Crystal	System	Theory	Computed band gap E_g [eV]
MoW2S3Te3	sheet	HSE06@PBE	1.66